Simulation summary

At the r2SCAN meta-GGA level, Al substituting for W at the coincidence interface of tetragonal WSi2(110) with Si-terminated 3C-SiC(111) (one solute atom per 0.71 nm², matched at 4:9 surface cells, rotated by 0.2°, SiC strained by -1.7% and -2.5%) (remark: not checked against measurements; an idealized interface, with no sites tried inside the SiC) shows an energy to move a solute from a substitutional site in bulk WSi₂ to the WSi₂ fracture surface (negative if bound) of -3.39 eV.